First-principles data

Crystal, Symmetry, Case, Method, Remark, Result, lab value
Zn2HgSSe2, I-4m2, -, HSE06@PBE, -, calculated Eg^dir 1.379 eV, -
cubic LiI, -, -, DFT-PBEsol, -, cell length a 5.901 Å; mass per unit volume 4.327 g/cm³; average nearest-neighbor distance 2.950 Å; shortest distance between lithium and a neighbouring atom 2.950 Å, "a = 6.026 Å (α, NaCl type, 298 K), density 4.06 g/cm³ (activated scintillator)"
Al3P2As, P3m1, -, DFT-PBEsol, -, calculated electronic band gap 1.22 eV, -
SnCd3Te4, P4/mmm, -, DFT-PBEsol, -, K0 54 GPa, -
GaBPSb, P3m1, -, DFT-PBEsol, without LO-TO splitting, ω_max(Γ) 669 cm-1, -
B3 BeS, -, at 9 GPa, DFT-PBEsol, -, K0 130 GPa, BeS (F-43m) at ambient pressure: bulk modulus 105 GPa
MoRuRhAl, P4mm, -, PET-OMat-S (machine-learned potential), -, K0 226 GPa, -
3C-SiC, F-43m, +1% uniaxial strain along [110], GFN1-xTB (tight binding), -, hole eff. mass (directional harmonic avg.) 0.724 m₀; E(ε) − E(0) 1.222 meV per atom; uniaxial tensile stress (negative in compression) 3.466 GPa, "unstrained SiC (3C, F-43m): hole mass 0.45 m_e"